{"formula": "V₇Ir", "sg": "I4/mmm, #139", "case": "(314)-oriented surface", "xc": "r2SCAN meta-GGA", "specific surface energy [J/m^2]": 3.18}
{"formula": "BiAl₂AsO₆", "sg": "P1̄, #2", "xc": "r2SCAN0", "calculated direct band gap [eV]": 5.13, "theoretical density [g/cm^3]": 5.25, "formation energy with respect to competing phases [meV atom⁻¹]": 26}
{"formula": "Al₇TiV₇BO₂₈", "sg": "P1, #1", "xc": "r2SCANh", "enthalpy of formation [eV per atom]": -2.90}
{"formula": "BiSbF₈", "sg": "P1̄, #2", "xc": "derived from HSE06, and from the study of self-trapping (r2SCAN+rVV10, with the carrier's self-interaction removed), with any spin-orbit correction", "calculated band gap (including any spin-orbit correction) minus the self-trapped electron level depth [eV]": 2.20}